Simulation summary

Calculations on ScZr$_3$O$_3$N$_3$ (R$\bar{3}$, no. 148) with diffusion Monte Carlo on cohesion (with LDA's fixed nodes, against r²SCAN) yield a DMC correction to the cohesive energy of 0.08 eV atom⁻¹.